Relaxed structures from a DFT study of S on As's site at the As core of the 90° Shockley partial in AlAs (F-43m)

They can include metastable forms and reference structures, such as a clean host or a free molecule. Learned potentials proposed many of the starting structures, and made any amorphous part.

The defect in the dipole's cell (Al288As287S, charge -3), relaxed in r2SCAN:
576
Lattice="19.6482 -19.728 0.0167 22.0094 19.728 -0.0284 0 0 16.0645" pbc="T T T"
As 20.411 -16.877 0.013
Al 22.704 -16.031 0.016
Al 17.929 -12.821 0.011
As 10.979 -10.279 0.014
As 17.952 -10.336 0.008
Al 20.28 -9.486 0.007
As 20.347 -7.016 0.008
Al 22.672 -6.167 0.005
Al 8.623 -6.125 0.015
As 36.357 -3.792 0.021
As 8.537 -3.667 0.02
As 15.866 -3.71 -0.002
As 22.813 -3.706 0.01
Al 3.835 -2.862 0.011
Al 18.23 -2.887 0.007
Al 25.141 -2.857 0.007
As 18.587 -0.442 0.003
As 25.424 -0.403 0.018
Al 34.632 0.237 0.008
Al 1.109 0.389 0.013
Al 7.942 0.41 0.04
Al 20.911 0.407 0.007
Al 27.752 0.441 0.023
As 21.179 2.862 0.001
As 28.119 2.891 0.008
Al 16.679 3.749 -0.004
Al 23.508 3.704 0.008
Al 30.489 3.7 0.009
As 16.75 6.189 -0.006
As 23.626 6.165 -0.003
As 30.592 6.17 -0.001
Al 19.048 6.993 -0.009
Al 25.954 6.994 0.003
Al 32.949 6.952 -0.004
As 19.075 9.441 -0.013
As 25.999 9.458 -0.006
Al 21.376 10.276 -0.013
Al 28.325 10.287 -0.003
As 21.345 12.727 -0.018
As 28.311 12.752 -0.012
Al 16.744 13.493 -0.013
Al 23.647 13.565 -0.016
As 23.545 16.017 -0.021
Al 18.951 16.895 0.003
As 38.029 -0.472 0.077
As 3.46 -0.417 0.076
Al 13.973 0.614 0.258
Al 11.65 0.612 1.367
As 12.274 -3.586 1.861
Al 39.348 0.349 1.913
Al 31.187 0.397 1.904
As 10.955 2.939 1.922
As 16.934 -16.91 2.009
Al 19.239 -16.051 2.011
As 19.149 -13.586 2.014
As 26.057 -13.511 1.99
Al 14.454 -12.809 2.013
Al 21.461 -12.748 2.012
As 14.473 -10.314 2.009
As 21.453 -10.285 2.012
As 28.338 -10.252 1.99
Al 16.808 -9.477 2.015
Al 30.651 -9.483 1.998
Al 9.828 -9.407 2.029
Al 23.763 -9.436 2.01
As 16.868 -7.001 2.021
As 23.819 -6.979 2.01
As 30.654 -7.05 2
As 9.852 -6.91 2.02
Al 32.972 -6.337 1.987
Al 19.209 -6.176 2.018
Al 12.205 -6.075 1.951
Al 26.134 -6.144 2.004
As 32.971 -3.93 1.961
As 5.055 -3.664 2.027
As 19.351 -3.712 2.027
As 26.258 -3.688 2.008
Al 21.698 -2.868 2.023
Al 28.58 -2.864 2.002
Al 14.716 -2.831 1.989
As 22.003 -0.416 2.038
As 28.863 -0.41 2.022
Al 17.545 0.393 2.038
Al 24.352 0.428 2.048
As 31.685 2.825 1.994
As 4.215 2.874 2.003
As 17.755 2.855 2.005
As 24.651 2.883 2.022
Al 34.115 3.557 1.99
Al 20.057 3.693 2.012
Al 27.01 3.698 2.045
Al 6.475 3.766 1.966
Al 13.222 3.8 1.968
As 34.121 6.065 1.998
As 13.286 6.238 1.995
As 20.172 6.152 2
As 27.114 6.17 2.017
Al 8.705 7.035 1.955
Al 15.599 6.986 1.999
Al 22.482 6.993 2.005
Al 29.46 6.978 2.032
As 15.617 9.426 1.997
As 22.527 9.454 1.998
As 29.507 9.464 2.009
Al 17.918 10.241 1.995
Al 24.841 10.294 2
As 17.898 12.686 1.993
As 24.826 12.755 1.996
Al 20.186 13.538 1.993
Al 27.144 13.601 1.998
As 20.093 15.981 1.99
Al 22.364 16.841 1.989
As 22.044 19.289 1.997
Al 35.213 -3.063 2.057
Al 7.376 -2.785 2.061
As 15.269 -0.431 2.066
Al 4.656 0.428 2.058
As 7.041 -0.335 2.181
As 34.739 -0.656 2.357
As 32.503 -0.631 3.674
As 11.793 -0.39 3.679
Al 11.214 -2.766 3.93
As 20.422 -16.856 4.027
Al 22.723 -16.022 4.03
As 15.675 -13.578 4.022
As 22.625 -13.56 4.022
Al 17.998 -12.754 4.025
Al 24.924 -12.719 4.014
As 10.99 -10.287 4.028
As 17.987 -10.287 4.022
As 24.907 -10.26 4.015
Al 20.31 -9.458 4.021
Al 13.319 -9.426 4.011
Al 27.213 -9.434 4.005
As 20.37 -6.996 4.02
As 27.249 -6.984 4.011
As 13.349 -6.93 3.993
Al 22.691 -6.151 4.019
Al 29.561 -6.187 4.009
Al 15.71 -6.142 4.028
Al 8.697 -6.007 4.031
As 15.815 -3.672 4.04
As 22.839 -3.694 4.021
As 29.626 -3.741 4.014
As 8.732 -3.489 4.04
Al 31.946 -3.027 3.957
Al 3.82 -2.865 4.028
Al 18.201 -2.869 4.031
Al 25.17 -2.846 4.028
As 3.474 -0.414 4.027
As 25.514 -0.402 4.036
As 38.374 -0.439 4.005
Al 1.147 0.419 4.011
Al 14.088 0.386 4.04
As 28.191 2.847 4.043
As 35.461 2.843 3.98
As 14.308 2.862 3.963
As 21.184 2.867 4.021
As 7.551 3.025 4.002
Al 16.609 3.677 4.002
Al 23.51 3.712 4.024
Al 37.79 3.684 3.985
Al 9.852 3.799 3.951
As 16.715 6.134 4.003
As 30.635 6.094 4.034
As 9.849 6.247 3.956
As 23.633 6.177 4.012
Al 32.974 6.942 4.01
Al 12.149 7.035 3.998
Al 19.021 6.96 4.005
Al 25.96 7.016 4.015
As 19.062 9.413 3.999
As 12.152 9.471 3.999
As 26.02 9.487 4.006
Al 14.471 10.227 4.005
Al 21.363 10.261 4.005
Al 28.352 10.334 4.007
As 14.467 12.661 4.004
As 21.341 12.715 4.002
As 28.371 12.819 4.001
Al 16.762 13.473 4.014
Al 23.64 13.559 4.002
As 23.538 16.013 4
Al 18.956 16.827 3.996
As 36.364 -3.818 4.055
As 18.559 -0.424 4.095
Al 20.894 0.411 4.058
Al 27.906 0.373 4.136
Al 36.085 0.431 4.052
Al 30.596 3.59 4.056
Al 8.053 0.628 4.272
Al 10.37 0.613 5.385
As 10.967 2.951 5.938
As 16.951 -16.862 6.047
Al 19.268 -16.035 6.047
As 19.165 -13.569 6.039
As 26.056 -13.507 6.039
Al 14.499 -12.755 6.033
Al 21.476 -12.741 6.035
As 14.492 -10.276 6.019
As 21.46 -10.277 6.031
As 28.348 -10.247 6.012
Al 16.828 -9.459 6.03
Al 30.658 -9.456 6.023
Al 9.83 -9.41 6.032
Al 23.768 -9.432 6.021
As 16.884 -6.993 6.024
As 23.823 -6.975 6.026
As 30.671 -7.016 6.024
As 9.851 -6.914 6.035
Al 32.981 -6.25 6.025
Al 19.222 -6.171 6.028
Al 12.202 -6.075 6.022
Al 26.139 -6.142 6.021
As 32.977 -3.812 6.024
As 5.034 -3.692 6.027
As 19.365 -3.713 6.025
As 26.28 -3.693 6.025
As 12.261 -3.584 6.025
Al 21.71 -2.87 6.028
Al 35.226 -2.92 6.024
Al 7.342 -2.801 6.033
Al 28.589 -2.8 6.024
As 29.214 -0.45 6.025
As 22.046 -0.422 6.037
As 35.068 -0.447 6.024
Al 32.703 0.331 6.023
Al 24.379 0.424 6.028
Al 39.421 0.417 6.031
As 31.933 2.736 6.02
As 4.201 2.884 6.035
As 17.724 2.853 6.018
As 24.661 2.885 6.023
Al 34.267 3.639 6.018
Al 13.255 3.737 5.98
Al 20.038 3.684 6.019
Al 27.019 3.707 6.02
Al 6.473 3.769 6.036
As 20.161 6.145 6.016
As 34.182 6.124 6.013
As 13.28 6.191 5.995
As 27.115 6.178 6.016
Al 8.71 7.033 5.977
Al 15.589 6.969 6.009
Al 22.472 6.987 6.015
Al 29.463 6.983 6.013
As 15.616 9.412 6.008
As 22.521 9.446 6.012
As 29.508 9.468 6.01
Al 17.923 10.219 6.011
Al 24.835 10.286 6.01
As 17.914 12.659 6.01
As 24.818 12.744 6.008
Al 20.192 13.54 6.011
Al 27.133 13.583 6.002
As 20.1 15.995 6.01
Al 22.376 16.85 6.013
As 22.107 19.311 6.024
Al 14.674 -2.807 6.067
As 6.768 -0.402 6.106
Al 4.494 0.423 6.073
Al 17.364 0.405 6.085
As 14.98 -0.357 6.192
As 10.229 -0.402 7.683
Al 10.853 -2.785 7.939
Al 27.903 0.373 7.913
As 22.623 -13.559 8.049
Al 24.911 -12.689 8.036
As 10.987 -10.283 8.043
As 17.984 -10.282 8.044
As 24.902 -10.239 8.034
Al 13.326 -9.454 8.034
Al 20.309 -9.455 8.041
Al 27.213 -9.429 8.021
As 13.378 -6.973 8.011
As 20.365 -6.992 8.041
As 27.25 -6.981 8.03
Al 15.73 -6.166 8.036
Al 22.689 -6.153 8.036
Al 29.561 -6.184 8.037
Al 8.623 -6.122 8.046
As 36.361 -3.822 7.995
As 15.866 -3.706 8.032
As 22.833 -3.695 8.038
As 29.626 -3.739 8.034
Al 18.23 -2.885 8.037
Al 25.166 -2.847 8.022
As 18.583 -0.44 8.03
As 25.511 -0.402 8.021
Al 20.906 0.41 8.025
Al 36.084 0.432 7.996
As 28.19 2.848 7.999
As 7.615 2.89 8.017
As 21.175 2.865 8.026
As 14.389 3.015 8.014
Al 30.595 3.591 7.982
Al 23.503 3.707 8.019
Al 37.791 3.688 8.049
Al 9.869 3.783 7.954
Al 16.674 3.751 8.028
As 30.633 6.096 7.995
As 9.844 6.23 7.982
As 16.746 6.192 8.023
As 23.622 6.169 8.022
Al 32.971 6.945 8.014
Al 12.151 7.009 8.004
Al 19.046 6.99 8.026
Al 25.949 7 8.017
As 19.077 9.436 8.025
As 12.152 9.452 8.009
As 25.997 9.464 8.019
Al 14.468 10.217 8.012
Al 21.376 10.274 8.021
Al 28.324 10.293 8.014
As 14.464 12.653 8.013
As 21.352 12.726 8.02
As 28.309 12.757 8.015
Al 16.76 13.469 8.005
Al 23.652 13.567 8.02
As 23.556 16.02 8.021
Al 18.951 16.825 8.022
As 20.415 -16.859 8.071
Al 22.711 -16.024 8.062
As 15.674 -13.572 8.051
Al 17.997 -12.75 8.051
As 8.535 -3.664 8.054
Al 31.946 -3.026 8.091
Al 3.845 -2.858 8.051
As 3.488 -0.411 8.125
As 38.371 -0.44 8.053
Al 1.155 0.417 8.094
Al 7.937 0.412 8.077
As 35.463 2.844 8.058
Al 13.97 0.613 8.29
As 32.502 -0.631 8.372
Al 11.649 0.612 9.4
As 34.736 -0.656 9.689
As 12.273 -3.586 9.895
As 26.057 -13.511 10.028
As 21.453 -10.285 10.05
As 28.338 -10.252 10.028
Al 30.651 -9.483 10.037
Al 23.763 -9.436 10.047
As 23.819 -6.979 10.045
As 30.654 -7.05 10.043
As 9.852 -6.91 10.05
Al 12.205 -6.074 9.987
Al 26.134 -6.144 10.039
As 26.258 -3.688 10.04
Al 35.213 -3.063 9.992
Al 21.698 -2.868 10.043
Al 28.58 -2.864 10.046
Al 14.716 -2.83 10.023
As 22.003 -0.416 10.046
As 28.862 -0.411 10.027
Al 24.352 0.427 10.013
As 31.685 2.825 10.044
As 4.215 2.874 10.05
As 10.955 2.939 9.954
As 17.755 2.855 10.034
As 24.65 2.883 10.022
Al 34.114 3.557 10.045
Al 20.057 3.693 10.04
Al 27.01 3.698 9.996
Al 6.475 3.766 10.005
Al 13.222 3.8 10.001
As 34.12 6.065 10.026
As 13.286 6.238 10.028
As 20.172 6.152 10.035
As 27.113 6.169 10.016
Al 8.705 7.035 9.991
Al 15.599 6.986 10.029
Al 22.481 6.993 10.033
Al 29.46 6.978 9.999
As 15.617 9.426 10.026
As 22.527 9.454 10.032
As 29.507 9.464 10.013
Al 17.918 10.242 10.03
Al 24.841 10.294 10.029
As 17.898 12.686 10.027
As 24.826 12.755 10.032
Al 20.186 13.538 10.026
Al 27.143 13.601 10.03
As 20.093 15.981 10.025
Al 22.364 16.841 10.027
As 22.045 19.289 10.045
As 16.934 -16.91 10.084
Al 19.239 -16.051 10.086
As 19.149 -13.586 10.063
Al 14.454 -12.809 10.064
Al 21.461 -12.748 10.058
As 14.473 -10.314 10.051
Al 16.808 -9.477 10.056
Al 9.828 -9.407 10.051
As 16.868 -7.001 10.057
Al 32.972 -6.337 10.062
Al 19.209 -6.176 10.051
As 32.971 -3.93 10.087
As 5.055 -3.664 10.068
As 19.351 -3.712 10.057
Al 7.375 -2.786 10.098
As 15.268 -0.431 10.098
Al 39.348 0.349 10.142
Al 4.655 0.428 10.118
Al 17.544 0.393 10.067
Al 31.185 0.397 10.141
As 7.04 -0.335 10.223
As 11.794 -0.39 11.712
Al 27.212 -9.43 12.04
As 27.25 -6.977 12.048
As 13.347 -6.935 12.029
Al 22.674 -6.165 12.05
Al 29.564 -6.177 12.05
As 36.36 -3.788 12.028
As 22.819 -3.705 12.05
Al 25.145 -2.857 12.044
Al 11.215 -2.765 11.963
As 38.034 -0.471 11.981
As 25.427 -0.403 12.039
Al 34.628 0.237 12.038
Al 27.754 0.441 12.027
As 14.311 2.862 11.995
As 21.188 2.864 12.046
As 28.119 2.89 12.033
As 7.556 3.023 12.036
Al 16.614 3.674 12.033
Al 23.515 3.709 12.036
Al 30.489 3.699 12.029
Al 9.855 3.798 11.985
As 16.719 6.131 12.033
As 9.85 6.244 11.991
As 23.637 6.173 12.037
As 30.593 6.167 12.03
Al 32.952 6.949 12.028
Al 12.15 7.03 12.033
Al 19.023 6.963 12.041
Al 25.966 7.009 12.029
As 19.061 9.418 12.037
As 12.153 9.465 12.034
As 26.022 9.48 12.032
Al 14.475 10.207 12.043
Al 21.363 10.263 12.039
Al 28.353 10.327 12.024
As 14.474 12.633 12.049
As 21.334 12.717 12.039
As 28.372 12.813 12.028
Al 16.747 13.498 12.032
Al 23.635 13.557 12.038
As 23.526 16.01 12.042
Al 18.955 16.897 12.015
As 20.418 -16.874 12.085
Al 22.715 -16.029 12.076
As 15.595 -13.712 12.065
As 22.619 -13.566 12.063
Al 17.929 -12.825 12.065
Al 24.919 -12.72 12.052
As 10.982 -10.283 12.057
As 17.954 -10.342 12.058
As 24.905 -10.261 12.051
Al 20.281 -9.489 12.056
Al 13.313 -9.434 12.05
As 20.352 -7.02 12.054
Al 15.707 -6.147 12.063
Al 8.696 -6.01 12.062
As 15.815 -3.675 12.073
As 29.646 -3.723 12.057
As 8.732 -3.492 12.074
Al 3.81 -2.869 12.068
Al 18.2 -2.872 12.061
Al 31.954 -2.928 12.064
As 32.239 -0.475 12.128
As 3.446 -0.42 12.076
As 18.562 -0.426 12.122
Al 1.1 0.391 12.092
Al 14.091 0.386 12.073
Al 20.899 0.409 12.076
As 35.221 2.673 12.073
Al 37.655 3.498 12.056
Al 8.057 0.626 12.31
Al 10.374 0.612 13.419
As 28.35 -10.245 14.044
As 10.972 2.95 13.971
Al 13.259 3.734 14.012
As 20.168 6.143 14.048
As 34.092 6.075 14.045
As 13.283 6.187 14.027
As 27.105 6.186 14.048
Al 8.711 7.034 14.009
Al 15.595 6.957 14.041
Al 22.481 6.982 14.047
Al 29.443 7.01 14.045
As 15.624 9.395 14.04
As 22.524 9.442 14.044
As 29.5 9.486 14.042
Al 17.916 10.24 14.043
Al 24.84 10.277 14.043
As 17.893 12.686 14.042
As 24.817 12.735 14.04
Al 20.175 13.554 14.043
Al 27.133 13.573 14.035
As 20.062 15.997 14.043
Al 22.336 16.852 14.046
Al 19.195 -16.09 14.079
As 19.121 -13.618 14.071
As 26.059 -13.508 14.071
Al 14.435 -12.835 14.065
Al 21.439 -12.767 14.068
As 14.466 -10.335 14.051
As 21.439 -10.3 14.063
Al 16.8 -9.497 14.062
Al 30.66 -9.456 14.055
Al 9.827 -9.407 14.065
Al 23.75 -9.445 14.054
As 16.87 -7.022 14.056
As 23.807 -6.986 14.058
As 30.677 -7.014 14.056
As 9.851 -6.912 14.068
Al 32.99 -6.257 14.058
Al 19.207 -6.189 14.06
Al 12.201 -6.075 14.055
Al 26.122 -6.149 14.053
As 33.015 -3.819 14.056
As 5.033 -3.701 14.059
As 19.354 -3.727 14.058
As 26.241 -3.693 14.058
As 12.263 -3.583 14.057
Al 35.276 -2.975 14.056
Al 21.697 -2.879 14.06
Al 28.556 -2.862 14.056
Al 7.34 -2.806 14.065
Al 14.677 -2.807 14.1
S 35.39 -0.68 14.055
As 6.767 -0.406 14.138
As 22.025 -0.429 14.069
As 28.799 -0.407 14.057
Al 39.133 0.249 14.063
Al 4.492 0.415 14.106
Al 17.374 0.404 14.117
Al 24.344 0.433 14.06
Al 31.12 0.411 14.056
As 38.894 2.75 14.051
As 31.604 2.849 14.052
As 4.211 2.879 14.067
As 17.731 2.853 14.05
As 24.64 2.887 14.055
Al 34.017 3.577 14.051
Al 20.048 3.681 14.051
Al 26.983 3.721 14.052
Al 6.478 3.768 14.068
As 21.95 19.292 14.056
As 14.987 -0.356 14.225
As 10.234 -0.404 15.714
As 13.376 -6.979 16.039
Al 31.956 -2.927 16.048
Al 10.854 -2.786 15.97
As 32.241 -0.474 15.982
As 35.223 2.674 16.028
As 7.621 2.887 16.047
As 14.393 3.014 16.047
Al 37.657 3.502 16.043
Al 9.873 3.782 15.985
As 9.845 6.227 16.012
Al 12.151 7.005 16.034
As 12.152 9.446 16.039
Al 14.472 10.197 16.04
As 14.472 12.625 16.032
As 15.594 -13.706 16.074
As 22.617 -13.566 16.072
Al 24.906 -12.691 16.063
As 24.9 -10.24 16.062
Al 13.32 -9.461 16.059
Al 27.212 -9.425 16.05
As 27.251 -6.974 16.058
Al 15.727 -6.171 16.064
Al 29.564 -6.173 16.06
As 29.647 -3.72 16.055
